Computed values

Crystal & System & Functional & Remark & Result \\
\hline
amorphous In-Ga-O with In:Ga = 3:1 & In atom (bonded to 6 O; 3.71 Å from the defect) at an O vacancy holding two H (charge +2; as one H on metal and a hydroxyl; the missing O was bonded to 2 In and 2 Ga; nearest metals Ga at 1.8 Å, In at 2.4 Å, Ga at 2.4 Å, In at 2.4 Å and Ga at 3.4 Å) & HSE06 on r2SCAN geometries & such values missed their lab check, which had only other elements; a learned potential made the glass & quadrupole coupling C_Q of ¹¹⁵In -297 MHz \\
amorphous In-Zn-O with In:Zn = 5:1 & In atom (bonded to 5 O; 3.04 Å from the defect) at interstitial H (charge +1; as a hydroxyl; nearest metals In at 2.6 Å, In at 2.7 Å, In at 2.8 Å, In at 2.9 Å and In at 3.0 Å) & r2SCAN & such values missed their lab check, which had only other elements; a learned potential made the glass & quadrupole coupling C_Q of ¹¹⁵In 170 MHz; field-gradient asymmetry η 0.32 \\